With DFT-HSE06, we obtain for orthorhombic MoP2 (molybdenum diphosphide) (Cmc2_1) (structure optimized with r2SCAN, axes chosen so that b > c > a) a ballistic conductance per area (across the (001) plane) of 0.134 ×10¹⁵ S/m², a ballistic conductance per area (across the (100) plane) of 0.116 ×10¹⁵ S/m², a ballistic conductance per area (across the (010) plane) of 0.0614 ×10¹⁵ S/m², a ballistic conductance per area (across the (110) plane) of 0.113 ×10¹⁵ S/m², a ballistic conductance per area (across the (101) plane) of 0.120 ×10¹⁵ S/m² and a ballistic conductance per area (across the (011) plane) of 0.128 ×10¹⁵ S/m². With HSE06 ΔSCF on r2SCAN+rVV10 geometries, we obtain for a C atom (bonded to N and 3 C; C-N 1.50 Å, C-C 1.52 to 1.53 Å) of intact adsorbed W(NtBu)2(NMe2)2 on bare α-Al2O3(0001) (coverage 0.73 per nm²) (remark: not checked against measurements) a core-level C 1s binding-energy shift (relative to C bonded to N and 3 C in gaseous W(NtBu)2(NMe2)2) of 0.31 eV. Calculations on *CH3N → *CH2N + *H on the Hf/N-terminated HfN(100) facet with harmonic transition-state theory on RPBE//rev-vdW-DF2 (remark: the program warned about an electronic state) yield a log10 of the forward rate constant in s⁻¹ (200 °C) of 5.7, a log10 of the forward rate constant in s⁻¹ (300 °C) of 6.9, a log10 of the forward rate constant in s⁻¹ (400 °C) of 7.7 and a log10 of the backward rate constant in s⁻¹ (300 °C, per site at unit coverages) of 6.5. Calculations on a free-standing 1.16 nm thick (100) film of TaP (I41md) (7 atomic layers) with DFT-r2SCAN (remark: this method missed its lab check on elements' work functions; magnetic here, unlike the bulk, perhaps spuriously) yield a work function of 4.78 eV. With rev-vdW-DF2//r2SCAN+rVV10, we obtain for the reaction O-H* + HfCl4 → O-HfCl3* + HCl at a full inhibitor layer of bis(dimethylamino)dimethylsilane (bound by SiMe2(NMe2)2 + H* → SiC4H12N* + C2H7N; 1.4 per nm²) on OH-covered Cu2O(100) (5.6 bridging OH per nm²), a model for native Cu oxide (lateral cell area: 1.43 nm²) (remark: not checked against measurements) a transition-state energy (relative to the separated reactants) of -0.16 eV, an activation barrier (from the adsorbed state) of 1.05 eV, a shift of the transition-state energy by the inhibitor (inhibited less uninhibited surface, each at its best site) of 0.36 eV, a reaction energy (from the separated reactants to the adsorbed products) of -0.39 eV and a reaction energy (from the separated reactants to the separated products) of -0.28 eV. With r2SCAN+rVV10, we obtain for polar o-HfO2 with 3.12% of the cations replaced by Mg and 1.56% of the O sites left vacant as compensation (epitaxially strained to the (001) plane of the polar phase at +1% biaxial strain, in its own lowest-energy orientation, single Hf31MgO63 SQS) an effective coordination number of Mg of 5.4, a mean bond length of Mg of 2.105 Å, an effective coordination number of Hf of 6.7, a mean bond length of Hf of 2.131 Å, an effective coordination number of O of 3.4 and a mean bond length of O of 2.130 Å. With PBE0-D3(BJ)//ωB97X-D3(BJ), we obtain for I atom elimination from GeHI upon gas-phase electron capture to leave the GeH⁻ anion (remark: not checked against measurements) a thermochemical threshold energy at 0 K of 1.66 eV. Calculations on the (111) generalized stacking fault at the midpoint of the 1/6[11-2] shear in an fcc Cu0.5Pd0.5 random solid solution (neglecting segregation) with RPBE on r2SCAN geometries (remark: not checked against measurements) yield a generalized stacking fault energy of 156 mJ/m². Calculations on CCHCHC(C)O* → CCHCHCC* + O* on Ir(211) with optB88-vdW//rev-vdW-DF2 (remark: the same calculation in rev-vdW-DF2 missed its lab check; the barrier may be far too high, as the path may not begin at the reactant's lowest pose) yield an activation barrier from the adsorbed reactant of 1.40 eV. Calculations on O_i diffusion in cubic PtAl2 (platinum dialuminide) (Fm-3m) with r2SCAN+rVV10 + harmonic transition-state theory on rescaled r2SCAN geometries and vibrations (remark: not checked against measurements; a lower, broken-up form of the interstitial isn't counted) yield a log10 of the diffusivity in m²/s (100 °C) of -10.2, a log10 of the diffusivity in m²/s (400 °C) of -8.8, a log10 of the diffusivity in m²/s (800 °C) of -8.2, an activation energy of diffusion (Arrhenius slope at 400 °C) of 0.22 eV and a log10 of the diffusion prefactor D0 in m²/s (400 °C) of -7.2. With ωB97M-V//ωB97X-D3(BJ), we obtain for the dissociation of FeCl2(CO)4⁺ into FeCl2(CO)3⁺ and CO in the gas phase (remark: not checked against measurements; a ground state's spin is unsure) a dissociation energy at 0 K of 0.38 eV. Calculations on gaseous In(SiH3)3 (name: tris(silyl)indium) with binary-encounter-Bethe (BEB) theory on Hartree-Fock orbitals with an ωB97M-V threshold (remark: not checked against measurements) yield an electron-impact ionization rate coefficient (Maxwellian electrons, kT = 2 eV) of 8.6e-16 m³/s, an electron-impact ionization rate coefficient (Maxwellian electrons, kT = 3 eV) of 5.8e-15 m³/s, an electron-impact ionization rate coefficient (Maxwellian electrons, kT = 5 eV) of 3.2e-14 m³/s and an electron-impact ionization rate coefficient (Maxwellian electrons, kT = 10 eV) of 1.5e-13 m³/s.